{"compound": "Ga3Na2Sb3", "space_group": "Pnma", "method": "r2SCAN+rVV10 shifted to the HSE06 gap", "n (E ∥ a, λ = 589 nm)": 5.17, "real part of the refractive index for E ∥ b at 589 nm": 4.98, "refractive index along the c axis at 589 nm": 4.96}
{"compound": "C12H14CoF2N2O8", "space_group": "C2/m", "method": "r2SCAN+rVV10 shifted to the HSE06 gap", "real part of the refractive index for E ∥ b at 589 nm": 1.49, "index of refraction at 27° to the a-axis for a wavelength of 589 nm": 1.78, "refractive index at 589 nm at 54° to the c axis": 1.81}
{"compound": "Cl6NaScZn", "space_group": "P-31c", "method": "r2SCAN+rVV10 shifted to the HSE06 gap", "refractive index at 589 nm (E ⊥ c)": 1.83, "refractive index along the c axis at 589 nm": 1.80}
{"compound": "BrNaO2Te", "space_group": "P21/m", "method": "r2SCAN shifted to the HSE06 gap", "refractive index at 589 nm at 46° to the c axis": 1.97, "real part of the refractive index for E ∥ b at 589 nm": 2.06, "index of refraction at 34° to the a-axis for a wavelength of 589 nm": 2.25}
{"compound": "C15H12S4", "space_group": "P21212", "method": "r2SCAN+rVV10 shifted to the HSE06 gap", "n (E ∥ a, λ = 589 nm)": 2.33, "real part of the refractive index for E ∥ b at 589 nm": 2.29, "refractive index along the c axis at 589 nm": 1.86}
{"compound": "erbium selenite", "space_group": "P-1", "method": "r2SCAN shifted to the HSE06 gap", "refractive index at 589 nm for light polarized at 23° to b": 1.81, "index of refraction at 15° to the a-axis for a wavelength of 589 nm": 1.85, "refractive index at 589 nm at 43° to the c axis": 1.95}
{"compound": "Cl8Li2PbPd", "space_group": "P-1", "method": "r2SCAN+rVV10 shifted to the HSE06 gap", "refractive index at 589 nm at 33° to the c axis": 2.45, "refractive index at 589 nm for light polarized at 32° to b": 2.62, "index of refraction at 30° to the a-axis for a wavelength of 589 nm": 2.86}
{"compound": "BeLa3S7Sc", "space_group": "P63", "method": "r2SCAN shifted to the HSE06 gap", "refractive index at 589 nm (E ⊥ c)": 2.70, "refractive index along the c axis at 589 nm": 2.74}
{"compound": "Ba2FeAs2O6", "space_group": "C2/m", "method": "r2SCAN+U shifted to the HSE06 gap", "refractive index along the c axis at 589 nm": 1.90, "n (E ∥ a, λ = 589 nm)": 1.98, "real part of the refractive index for E ∥ b at 589 nm": 1.98}
{"compound": "AuIrSe2", "space_group": "R-3m", "method": "r2SCAN shifted to the HSE06 gap", "refractive index at 589 nm (E ⊥ c)": 3.68, "refractive index along the c axis at 589 nm": 4.49}
{"compound": "CdF2·H2O", "space_group": "Cmc21", "method": "r2SCAN+rVV10 shifted to the HSE06 gap", "n (E ∥ a, λ = 589 nm)": 1.61, "real part of the refractive index for E ∥ b at 589 nm": 1.64, "refractive index along the c axis at 589 nm": 1.63}
{"compound": "terbium iron borate", "space_group": "P3121", "method": "r2SCAN+U shifted to the HSE06 gap", "refractive index at 589 nm (E ⊥ c)": 2.01, "refractive index along the c axis at 589 nm": 1.92}